crystal & system & functional & remark & result \\
\hline
Si(100)-(2×1) slab fully F-capped at the dimers, one F per dimer atom & etch step F2(g) → F (on a further Si) + F (on its neighbour Ge and a further Si), with the surface's Ge-Si parted (the first reaction of F2 near the Si-Ge back bond of (*Ge)(*Si)SiF2; once the site has reacted with 1 F2; Ge in place of one of the site's Si neighbours), 1.18 nm² surface cell & transition-state theory on rev-vdW-DF2//r2SCAN+rVV10 & r2SCAN+rVV10 missed its lab check on barriers; another bond may react more easily; the saddle may be that of another motion & lg(r/s⁻¹) per free surface site at 25 °C, starting from the gas at a pressure of 1 Torr 4.1; lg(r/s⁻¹) per free surface site at 250 °C, starting from the gas at a pressure of 1 Torr 3.9; lg(r/s⁻¹) per free surface site at 600 °C, starting from the gas at a pressure of 1 Torr 3.9 \\
SiO$_2$(101) surface (α-cristobalite) bearing 4.9 OH/nm² as single silanols & reaction O-H* + SiMe3Cl → O-SiMe3* + HCl (first ligand exchange), 1.63 nm² surface cell & transition-state theory on r2SCAN+rVV10 & this method missed its lab check on barriers & log rate (base 10, s⁻¹ per free site) with the gas at 1 Torr as the initial state, at 100 °C -7.0; log rate (base 10, s⁻¹ per free site) with the gas at 1 Torr as the initial state, at 200 °C -5.5; log rate (base 10, s⁻¹ per free site) with the gas at 1 Torr as the initial state, at 300 °C -4.4; log rate (base 10, s⁻¹ per free site) with the gas at 1 Torr as the initial state, at 400 °C -3.7; log10 k (s⁻¹) for barrier crossing from the adsorbed state, 100 °C -2.3; log10 k (s⁻¹) for barrier crossing from the adsorbed state, 200 °C 0.6 \\